Q: What does B3LYP-D4/C-PCM give for the first transition state in the aqueous cleavage of the Si-O bond of SiH2(SiH3)-OH (a cluster model of silicon) by water (helped by H3PO4) (3 further explicit waters, etchant at 1 mol/L, associative path; at this point: Si-O forms and H transfer)?
A: The distance between the central Si and the leaving O is 1.830 Å, the abs(ν_imag) is 334 1/cm, the interatomic distance r(Si-O) for the developing bond is 2.156 Å and the angle θ between the incipient bond and the bond to the leaving group (LG) is 177 °.

Q: What does ωB97X-D3(BJ) give for the gas-phase protolysis SiH(CH3)3 + CH3CH2OH → Si(CH3)3(OCH2CH3) + H2?
A: The new Si–O bond length in the first product is 1.66 Å, the MBO(Si–O) for the new bond in the first product is 1.13, the Si Hirshfeld charge (first product) is 0.43 e, the second-product H–H separation for the newly formed bond is 0.76 Å and the H–H Mayer bond order (newly formed bond, second product) is 1.00.

Task: estimate the B3LYP-D4/C-PCM result for the first transition state in the aqueous cleavage of the Si-O bond of Si(OSiH3)(OH)2-OSiH3 (a cluster model of SiO2) by H3PO4 (no further explicit waters, etchant at 1 mol/L, associative path; at this point: Si-O forms and H transfer).
Answer: distance between the central Si and the leaving O 1.764 Å, abs(ν_imag) 187 1/cm, interatomic distance r(Si-O) for the developing bond 1.851 Å and angle θ between the incipient bond and the bond to the leaving group (LG) 87 °

Q: What does B3LYP-D4/C-PCM give for the first intermediate of Si-O bond rupture in Si(OSiH3)F2-OSiH3 (cluster representation of SiO2) by F⁻ in water (4 further explicit waters, etchant at 1 mol/L, associative path; at this point: adduct)?
A: The distance between the central Si and the leaving O is 1.668 Å.